DFT results

When the point defect v_Cu in Cu2 Ga2 S3 Te1 (space group C2) is calculated with HSE06 hybrid DFT, the acceptor ionization energy (0/-1) is 0.05 eV and the (0/-1) acceptor level below the conduction band is 1.72 eV.
When Tb on Pt's site in PtOF2 (space group Pca21) is calculated with HSE06 hybrid DFT (remark: further charges may be stable; 4f levels left out), the acceptor ionization energy (0/-1) is 0.71 eV and the (0/-1) acceptor level below the conduction band is 1.70 eV.
When the point defect Mg_Al in ordered Ga₀.₇₅Al₀.₂₅N (space group P4̄3m) is calculated with DD-RSH-CAM (remark: further charges may be stable), the acceptor ionization energy (0/-1) is 0.91 eV and the (0/-1) acceptor level below the conduction band is 3.23 eV.
We ran r2SCAN with HSE06 band edges on the point defect Oᵢ in O3 Sr1 Ti1 (space group R3̄c) (remark: further charges may be stable; By its imaginary polar vibration the perfect crystal would distort at 0 K, and these numbers are for the undistorted form) and found that its (0/-2) transition level above the valence band is 2.15 eV and its (0/-2) transition level below the conduction band is 1.25 eV.
When the point defect v_In in As3 Ga2 In1 (space group Cc) is calculated with r2SCAN+rVV10 with HSE06 band edges, the (+1/-3) transition level above the valence band is 0.58 eV and the (+1/-3) transition level below the conduction band is 0.43 eV.
We ran DD-RSH-CAM on the point defect Te_Sb in half-Heusler ScPtSb (remark: further charges may be stable) and found that its (+1/0) donor level above the valence band is 0.71 eV and its donor ionization energy (+1/0) is 0.04 eV.
When the point defect Oᵢ in orthorhombic WO₃ (space group Pbcn) is calculated with r2SCAN with HSE06 band edges (remark: further charges may be stable), the (+2/0) transition level above the valence band is 1.68 eV, the (+2/0) transition level below the conduction band is 1.20 eV, the (0/-2) transition level above the valence band is 2.34 eV and the (0/-2) transition level below the conduction band is 0.54 eV.
When Sb on O's site in Ca3SbBO3 (space group P63/mmc) is calculated with HSE06 hybrid DFT (remark: further charges may be stable), the (+3/+2) triple donor level above the valence band is 0.14 eV, the (+3/+2) triple donor level below the conduction band is 2.75 eV, the (+2/+1) double donor level above the valence band is 0.47 eV, the (+2/+1) double donor level below the conduction band is 2.42 eV, the (+1/-1) transition level above the valence band is 2.12 eV and the (+1/-1) transition level below the conduction band is 0.78 eV.
We ran DD-RSH-CAM on the point defect Li_Be in chalcopyrite BeSiN₂ and found that its acceptor ionization energy (0/-1) is 1.60 eV and its (0/-1) acceptor level below the conduction band is 4.21 eV.
When the point defect O_P in P4 Ru1 Si4 (space group P1) (site at 0.77 0.64 0.56, multiplicity 1, Wyckoff letter a) is calculated with r2SCAN with HSE06 band edges (remark: further charges may be stable), the (+1/-1) transition level above the valence band is 1.51 eV and the (+1/-1) transition level below the conduction band is 0.73 eV.
When S vacancy in Bi3SbS6 (space group P21/m) (site 2e at 0.75 0.25 0.2) is calculated with r2SCAN+rVV10 with HSE06 band edges (remark: further charges may be stable), the (+2/0) transition level above the valence band is 1.16 eV and the (+2/0) transition level below the conduction band is 0.38 eV.
When the point defect P_Si in X1 phase Y₂SiO₅ is calculated with HSE06 hybrid DFT, the (+1/-1) transition level above the valence band is 5.11 eV and the (+1/-1) transition level below the conduction band is 1.41 eV.
When the point defect Cr_Li in Li8 O6 Pb1 (space group R3̄) (18f (0.02, 0.37, 0.88)) is calculated with r2SCAN with HSE06 band edges (remark: further charges may be stable), the (+1/0) donor level above the valence band is 3.04 eV, the donor ionization energy (+1/0) is 1.05 eV, the acceptor ionization energy (0/-1) is 3.24 eV, the (0/-1) acceptor level below the conduction band is 0.84 eV, the (-1/-3) transition level above the valence band is 3.93 eV and the (-1/-3) transition level below the conduction band is 0.15 eV.
We ran PBE0 on Sr_Hf-Sr_Hf in monoclinic HfO₂ (space group P2₁/c) (remark: the host may rearrange around Sr_Hf–Sr_Hf(-2)) and found that its (-2/-4) transition level above the valence band is 2.56 eV.
When the point defect Hᵢ in β-CuSCN (space group P6₃mc) is calculated with r2SCAN with HSE06 band edges, the acceptor ionization energy (0/-1) is 1.17 eV and the (0/-1) acceptor level below the conduction band is 2.03 eV.
When Oᵢ-v_Si in β-Si₃N₄ is calculated with PBE0 (remark: v_Si–O_i(-1) can rearrange into a lower defect; v_Si–O_i(-2) can rearrange into a lower defect; v_Si–O_i can rearrange into a lower defect), the (-1/-2) double acceptor level above the valence band is 2.85 eV.